Calculated properties

## CaYMg2 in #123
r²SCAN results
partial DOS of Ca 3d states at EF per eV and Ca atom: 0.68
partial DOS of Y 4d states at EF per eV and Y atom: 1.03

## RhInGa2 in Cmcm
r²SCAN results
bare intraband plasma frequency ħω_p: 4.65 eV
lowest principal unscreened plasma frequency: 3.66 eV
lowest plasmon frequency: 14.51 eV
opaque-surface solar absorptance α_sol: 42 %
light transmittance τv of a 10 nm layer: 21 %
spectral extent of optical hyperbolicity: 0.00 eV

## Pd3CuAl4 in #146
r²SCAN results
ħω_p: 4.81 eV
root mean square (RMS) electron velocity on the Fermi surface: 8.23 ×10⁵ m/s
λ × ρ0: 18.5 ×10⁻¹⁶ Ω m²
ħω_p,min: 4.39 eV
maximum plasma energy ħω_p: 5.01 eV
best-axis ρλ: 16.9 ×10⁻¹⁶ Ω m²

## MgMnCu4Ga2 in #123
r²SCAN results
compression modulus: 113 GPa

## NaLi2PuBr6 in #146
r2SCAN+rVV10 results
spacing between the uppermost valence band and the next one of like spin: 0.21 eV
energy separation between the spin-up and spin-down valence-band maxima: 1.67 eV

## Na2VPN4 in #82
r2SCAN shifted to the HSE06 gap results
lowest photon energy with direct absorption coefficient α_dir ≥ 1 μm⁻¹: 3.19 eV
calculated absorption edge offset above Eg: 0.06 eV
lowest photon energy with direct absorption coefficient α_dir ≥ 10 μm⁻¹: 3.41 eV
absorption coefficient at 589 nm from direct transitions: 0.00 per μm
ideal solar cell efficiency η (thickness L = 0.5 μm, direct absorption): 2.8 %

## ScZrB4 in #191
r²SCAN results
number of electrons in occupied 3d states per Sc atom: 1.8
band center ε_3d − EF of occupied Sc states: -2.48 eV
number of electrons in occupied 4d states per Zr atom: 2.9
band center ε_4d − EF of occupied Zr states: -3.09 eV
number of electrons in occupied 2p states per B atom: 2.5
band center ε_2p − EF of occupied B states: -3.86 eV

## SrNbIr in #129
r²SCAN results
ħω_p: 3.98 eV
root mean square (RMS) electron velocity on the Fermi surface: 4.78 ×10⁵ m/s
λ × ρ0: 15.1 ×10⁻¹⁶ Ω m²
ħω_p,min: 1.45 eV
maximum plasma energy ħω_p: 4.77 eV
best-axis ρλ: 10.5 ×10⁻¹⁶ Ω m²

## Be4H7Cl in #31
HSE results
calculated minimum direct band gap: 7.21 eV
calculated SOC-corrected band gap: 7.13 eV

## HfPS in #71
r²SCAN results
bare intraband plasma frequency ħω_p: 1.88 eV
lowest principal unscreened plasma frequency: 0.82 eV
lowest plasmon frequency: 20.75 eV
opaque-surface solar absorptance α_sol: 62 %
light transmittance τv of a 10 nm layer: 47 %
spectral extent of optical hyperbolicity: 0.33 eV

## Ba4TeSeS2 in P2/m
HSE results
calculated band gap Eg: 2.53 eV

## BaGaBi3 in Pmn21
r2SCAN+rVV10 results
spectral extent of optical hyperbolicity: 0.00 eV
average interband ε₂ between 800 and 2500 nm: 41

## Zr4Ga3Al in #25
r²SCAN results
elastic constant C11: 205 GPa
elastic constant C12: 103 GPa
elastic constant C13: 46.2 GPa
elastic constant C22: 162 GPa
elastic constant C23: 70.3 GPa
elastic constant C33: 273 GPa

## Sr3Pd2Sn4 in C2/m
r²SCAN results
L* value: 80
CIE a*: -1
CIELAB b* (+ yellow, − blue): 4
C*: 4

## C19H38O7 in P1
r2SCAN+rVV10 results
average Bader charge of C: 0.11 e
average Bader charge of H: 0.17 e
average Bader charge of O: -1.22 e

## Au5Zn5Al in #2
r²SCAN results
atomic volume: 16.4 Å³ per atom